Within HISS, an interstitial C atom close to the interface between SiO₂ and 4H-SiC(11̄00) (0.6 Å into amorphous SiO₂ from interface 2, bonded to 1 O + 1 Si at charge +2 and to 3 Si at charge -2) (remark: one site in one model; the same calculation in HSE06 missed its lab check) is found to have a transition level above valence band of 4H-SiC (+1/0) of 0.95 eV.